Calculated properties

amorphous InGaZnO$_4$ quenched at 270 K/ps, Zn atom (bonded to 4 O at 1.89 to 2.08 Å), quenched, defect-free, sample ID 6 by DFT-r2SCAN (remark: such values missed their lab check; a learned potential made the glass; the sign means little, as η is near 1) => quadrupole coupling C_Q of ⁶⁷Zn 34.2 MHz, field-gradient asymmetry η 0.98
amorphous InGaZnO_x (In/Ga/Zn molar ratio 1/3/2), Ga atom (bonded to 5 O; 3.78 Å from the defect) at interstitial H (charge -1; as H on metal; nearest metals Ga at 1.6 Å, Ga at 2.4 Å, Zn at 2.4 Å, Ga at 2.8 Å and Zn at 2.9 Å) by DFT-r2SCAN (remark: not checked against measurements; a learned potential made the glass; usually not the lowest form at this charge; includes a lasting rearrangement of the glass; without the cell's charged background, about 0.2 eV higher per unit of positive charge; with the core hole its sign may differ) => initial-state Ga 1s binding-energy shift (relative to its element's mean in the defect-free film) 0.17 eV, initial-state Ga 1s binding-energy shift (relative to the same atom without the defect) 0.14 eV